Calculated properties

| crystal | functional | remark | formation energy (against Mo(s), CH4(g), NH3(g) and H2(g)) [eV] |
|---|---|---|---|
| Mo((CH3)3CN)2(HN(CH3)2)(N(CH3)2)N adsorbed on Mo/N-terminated β-Mo2N(001) | rev-vdW-DF2 | this method missed its lab check | 5.72 |